Calculated properties

Task: estimate the r²SCAN+D3(BJ) result for VNbO4 in Pmma.
Answer: calculated band gap 0.22 eV